First-principles data

At the rev-vdW-DF2 level, the band of the symmetric N-H stretch of weakly hydrogen-bonded NH2 bonded to Si (one mode per cell) at the reacting site after the step N-H* + MoO2Cl2 → N-MoO2Cl* + HCl on NH₂/H-terminated Si(100)-(2×1) (one of each per dimer, all NH₂ on the same side of the dimer row) (cell area 1.2 nm²) (remark: the product may have lower forms) shows a harm. freq. of 3402 cm^-1.
At the r2SCAN+rVV10 level, the band of the O-H stretch of OH bonded to Hf and Si (one mode per cell) at the reacting site before the step Hf-O-H* + HfCl4 → Hf-O-HfCl3* + HCl (earlier: HfCl4 binds at O-H and loses Cl as HCl, then H2O replaces the grafted group's Cl with OH, releasing HCl (three times)) on α-cristobalite SiO₂(101) surface with 4.9 single silanol groups per nm² (cell area 1.6 nm²) (remark: such values missed their lab check in r2SCAN+rVV10) shows a harm. freq. of 3693 cm^-1, an anharmonic frequency (Morse estimate) of 3501 cm^-1 and a harmonic wavenumber after deuteration (H → D) of 2688 cm^-1.